Compound  Symmetry  System  Theory  Remark  Result
quartz-type germania  -  oxygen-site boron (BO), best-case growth conditions for incorporation, μ_B = -2.39 eV and μ_O = -2.64 eV with the elemental standard states as zero  r²SCAN with HSE06 band edges  an unsure finite-size correction; not checked against measurements  formation energy with Fermi level at valence band top (charge +3) -5.05 eV
low quartz (silica)  -  interstitial platinum atom (Pt_i), under the most favourable growth conditions for the dopant, Δμ_Pt = 0 eV relative to the elemental phase  r²SCAN with HSE06 band edges  a lower state may be missing; an unsure finite-size correction; not checked against measurements  formation energy with Fermi level at valence band top (charge +3) -0.11 eV; formation energy with Fermi level at valence band top (charge +2) -0.21 eV; formation energy with Fermi level at valence band top (charge -4) 33.59 eV
tungstenite (tungsten disulfide)  P63/mmc, no. 194  tungsten-site sodium (NaW), best-case growth conditions for incorporation, μ_Na = -1.89 eV and μ_W = -2.49 eV with the elemental standard states as zero  r²SCAN+rVV10 with HSE06 band edges  not checked against measurements  formation energy with Fermi level at valence band top (charge 0) 4.45 eV; formation energy with Fermi level at valence band top (charge -1) 4.73 eV; formation energy with Fermi level at valence band top (charge -2) 5.73 eV; formation energy with Fermi level in mid gap 3.94 eV
cubic SrTiO3  Pm-3m  Y on Sr's site, in the growth that favours it most, with chemical potentials relative to the elements of -2.81 eV for Y and -2.26 eV for Sr  r²SCAN with HSE06 band edges  not checked against measurements  formation energy with Fermi level at valence band top (charge +1) -3.07 eV; formation energy with Fermi level in mid gap -1.40 eV
alpha-SnO  P4/nmm  Bi on Sn's site, in the growth that favours it most, with chemical potentials relative to the elements of 0 eV for Bi and 0 eV for Sn  r²SCAN+rVV10 with HSE06 band edges + a hydrogenic model with r²SCAN's band mass  an unsure finite-size correction; not checked against measurements  formation energy with Fermi level at valence band top (charge 0) 1.29 eV
zinc-blende indium phosphide  F-43m, no. 216  indium-site beryllium (BeIn), best-case growth conditions for incorporation, μ_Be = -0.22 eV and μ_In = -0.22 eV with the elemental standard states as zero  r²SCAN+rVV10 with HSE06 band edges + a hydrogenic model with r²SCAN's band mass  not checked against measurements  formation energy with Fermi level at valence band top (charge 0) 1.26 eV
wurtzite CdS  P63mc  Ta on Cd's site, in the growth that favours it most, with chemical potentials relative to the elements of -0.75 eV for Ta and 0 eV for Cd  r²SCAN+rVV10 with HSE06 band edges  an unsure finite-size correction; not checked against measurements  formation energy with Fermi level at valence band top (charge +3) -1.80 eV
magnesium aluminate spinel  Fd-3m, no. 227  oxygen-site carbon (CO), best-case growth conditions for incorporation, μ_C = 0 eV and μ_O = -5.36 eV with the elemental standard states as zero  r²SCAN with HSE06 band edges  an unsure finite-size correction; not checked against measurements  formation energy with Fermi level at valence band top (charge +4) -4.97 eV; formation energy with Fermi level at valence band top (charge +3) -2.99 eV
rutile titanium dioxide  P42/mnm, no. 136  titanium-site sodium (NaTi), best-case growth conditions for incorporation, μ_Na = -2.69 eV and μ_Ti = -7.76 eV with the elemental standard states as zero  r²SCAN with HSE06 band edges  not checked against measurements  formation energy with Fermi level at valence band top (charge +1) 4.67 eV; formation energy with Fermi level at valence band top (charge 0) 5.33 eV; formation energy with Fermi level at valence band top (charge -1) 6.36 eV; formation energy with Fermi level at valence band top (charge -3) 6.87 eV; formation energy with Fermi level in mid gap 1.80 eV
zircon (ZrSiO4)  -  zirconium-site indium (InZr), best-case growth conditions for incorporation, μ_In = -2.98 eV and μ_Zr = -9.17 eV with the elemental standard states as zero  r²SCAN with HSE06 band edges + a polaron self-interaction correction  not checked against measurements  formation energy with Fermi level at valence band top (charge 0) 2.52 eV
2H-tungsten diselenide  -  tungsten-site calcium (CaW), best-case growth conditions for incorporation, μ_Ca = -4.65 eV and μ_W = -1.83 eV with the elemental standard states as zero  r²SCAN+rVV10 with HSE06 band edges  the defect may not keep this charge in a larger cell; not checked against measurements  formation energy with Fermi level at valence band top (charge +1) 4.60 eV
rutile MgF2  P42/mnm  Mo on Mg's site, in the growth that favours it most, with chemical potentials relative to the elements of 0 eV for Mo and -4.57 eV for Mg  r²SCAN with HSE06 band edges  not checked against measurements  formation energy with Fermi level at valence band top (charge +1) -4.56 eV; formation energy with Fermi level at valence band top (charge 0) 2.58 eV; formation energy with Fermi level at valence band top (charge -1) 12.02 eV; formation energy with Fermi level at valence band top (charge -2) 21.20 eV; formation energy with Fermi level in mid gap 0.17 eV
WO3  P21/c  Ru on W's site, with the pure elements as reservoirs  HSE06  a lower state may be missing; a hybrid suits this metal reservoir poorly; not checked against measurements  formation energy with Fermi level at valence band top (charge -3) 12.99 eV; formation energy with Fermi level at valence band top (charge -4) 15.93 eV
B-Ta2O5  C2/c  Al on Ta's site, in the growth that favours it most, with chemical potentials relative to the elements of -6.78 eV for Al and -8.07 eV for Ta  r²SCAN with HSE06 band edges  not checked against measurements  formation energy with Fermi level at valence band top (charge 0) 4.13 eV; formation energy with Fermi level at valence band top (charge -1) 5.02 eV; formation energy with Fermi level at valence band top (charge -2) 6.28 eV; formation energy with Fermi level in mid gap 1.54 eV
HZO  Cmmm, no. 65  oxygen-site fluorine (FO), 4g site, 1 × Hf + 2 × Zr at avg. 2.10 Å, most favorable growth limit for this defect, Δμ(F) = -4.97 eV, Δμ(O) = -5.42 eV vs. the elements  r²SCAN with HSE06 band edges  the host itself is unstable; the chemical potentials are unsure; not checked against measurements  formation energy with Fermi level at valence band top (charge +1) -4.07 eV; formation energy with Fermi level at valence band top (charge -1) 5.94 eV; formation energy with Fermi level in mid gap -1.42 eV
beta-silicon nitride  -  silicon-site palladium (PdSi), best-case growth conditions for incorporation, μ_Pd = -0.28 eV and μ_Si = -1.6 eV with the elemental standard states as zero  r²SCAN with HSE06 band edges  an unsure finite-size correction; not checked against measurements  formation energy with Fermi level at valence band top (charge -3) 16.51 eV; formation energy with Fermi level at valence band top (charge -4) 21.08 eV
AlSb  F-43m  Ga on Al's site, in the growth that favours it most, with chemical potentials relative to the elements of -0.41 eV for Ga and -0.48 eV for Al  r²SCAN+rVV10 with HSE06 band edges  not checked against measurements  formation energy with Fermi level at valence band top (charge 0) 0.02 eV; formation energy with Fermi level at valence band top (charge -2) 4.20 eV; formation energy with Fermi level in mid gap 0.02 eV
zinc-blende AlAs  F-43m  Ca on Al's site, in the growth that favours it most, with chemical potentials relative to the elements of -2.56 eV for Ca and -1.21 eV for Al  r²SCAN with HSE06 band edges  not checked against measurements  formation energy with Fermi level at valence band top (charge +1) 2.19 eV; formation energy with Fermi level at valence band top (charge -1) 2.96 eV; formation energy with Fermi level in mid gap 1.91 eV
3C-silicon carbide  -  carbon-site hafnium (HfC), best-case growth conditions for incorporation, μ_Hf = -1.65 eV and μ_C = -0.52 eV with the elemental standard states as zero  r²SCAN with HSE06 band edges  not converged with the cell's size; the defect may not keep this charge in a larger cell; not checked against measurements  formation energy with Fermi level at valence band top (charge -1) 13.55 eV
monoclinic ZrO2  P21/c  Cl on O's site, on the 4e site with 3 Zr + 1 O neighbours at a mean 2.21 Å, in the growth that favours it most, with chemical potentials relative to the elements of -2.74 eV for Cl and -5.42 eV for O  r²SCAN with HSE06 band edges  not converged with the cell's size; not checked against measurements  formation energy with Fermi level at valence band top (charge +1) -1.98 eV; formation energy with Fermi level at valence band top (charge -1) 8.04 eV; formation energy with Fermi level in mid gap 0.62 eV
ScAl7N8  Cm  Re on Sc's site, an ordered alloy, in the growth that favours it most, with chemical potentials relative to the elements of 0 eV for Re and -3.33 eV for Sc  r²SCAN with HSE06 band edges  the host itself is unstable; the chemical potentials are unsure; not checked against measurements  formation energy with Fermi level at valence band top (charge +2) -2.67 eV; formation energy with Fermi level at valence band top (charge +1) 0.05 eV; formation energy with Fermi level at valence band top (charge 0) 3.57 eV; formation energy with Fermi level at valence band top (charge -1) 8.11 eV; formation energy with Fermi level at valence band top (charge -2) 12.87 eV; formation energy with Fermi level in mid gap 2.68 eV
hexagonal boron nitride  -  interstitial cobalt atom (Co_i), under the most favourable growth conditions for the dopant, Δμ_Co = 0 eV relative to the elemental phase  r²SCAN+rVV10 with HSE06 band edges  a lower state may be missing; an unsure finite-size correction; not checked against measurements  formation energy with Fermi level at valence band top (charge +2) 0.15 eV
tetragonal BTO  P4mm, no. 99  barium-site tantalum (TaBa), best-case growth conditions for incorporation, μ_Ta = -0.71 eV and μ_Ba = -2.29 eV with the elemental standard states as zero  r²SCAN with HSE06 band edges + a polaron self-interaction correction  the perfect host is probably unstable at 0 K; not checked against measurements  formation energy with Fermi level at valence band top (charge +2) -3.38 eV
wurtzite gallium nitride  P63mc, no. 186  interstitial ruthenium atom (Ru_i), under the most favourable growth conditions for the dopant, Δμ_Ru = -0.79 eV relative to the elemental phase  r²SCAN with HSE06 band edges  a lower state may be missing; an unsure finite-size correction; not checked against measurements  formation energy with Fermi level at valence band top (charge +3) 4.00 eV